DFT results

Formula  Case  Theory  Remark  Shortest Co–Co bond [angstrom]  Longest Co–Co bond length [angstrom]  Surface–adsorbate Co–Cl bond length [angstrom]
adsorbate-free Co (0001) facet  surface Co atom (bonded to 9 Co, and to Cl of the adsorbate; 0.1 Å above the adsorbate-free surface's top heavy atom; one of 6 alike) beside intact adsorbed MoCl5, coverage 1.19 per nm²  r²SCAN+rVV10  at best metastable, as a reacted form is lower  2.41  2.51  2.57